Computed values

[r2SCAN with HSE06 band edges] orthorhombic BaZn2As2, La on the Ba site (remark: further charges may be stable): ε(0/+) − Ev = 0.77 eV, Ec − ε(0/+) = 0.01 eV
[DD-RSH-CAM] m-hafnium oxide, O self-interstitial: ε(+/2+) − Ev = 1.52 eV, Ec − ε(+/2+) = 5.34 eV, ε(0/+) − Ev = 1.75 eV, Ec − ε(0/+) = 5.12 eV, ε(2-/0) − Ev = 3.26 eV, Ec − ε(2-/0) = 3.61 eV
[r2SCAN with HSE06 band edges] hexagonal B1 Bi3 O9 Te1 (space group P63, no. 173), Bi-site vacancy (remark: further charges may be stable): ε(3-/2-) − Ev = 1.37 eV, Ec − ε(3-/2-) = 2.66 eV
[r2SCAN with HSE06 band edges] M'-LuTaO4 (space group P2/c), Ta vacancy (remark: further charges may be stable): ε(-/0) − Ev = 2.15 eV, Ec − ε(-/0) = 3.61 eV, ε(5-/-) − Ev = 2.66 eV, Ec − ε(5-/-) = 3.09 eV
[HSE06] monoclinic As1 Cd1 Cs1 Se3 (space group P21/c, no. 14), interstitial H atom (remark: further charges may be stable): ε(-/+) − Ev = 1.65 eV, Ec − ε(-/+) = 1.18 eV
[HSE06] orthorhombic As1 Ge1 S1 (space group Pnna, no. 52), N on the S site: ε(-/0) − Ev = 0.96 eV, Ec − ε(-/0) = 1.63 eV
[HSE06] Ba(PF6)F (space group P-1), interstitial H: ε(-/+) − Ev = 5.66 eV, Ec − ε(-/+) = 3.02 eV
[r2SCAN with HSE06 band edges] tetragonal Mg2 N2 Zn1 (space group I4/mmm, no. 139), Mg-on-Zn antisite (remark: further charges may be stable): ε(0/2+) − Ev = 0.35 eV, Ec − ε(0/2+) = 0.98 eV